Simulation summary

Nb2V3Si (space group R-3m) by r2SCAN -> resistivity times mean free path along worst axis 11.6 ×10⁻¹⁶ Ω m²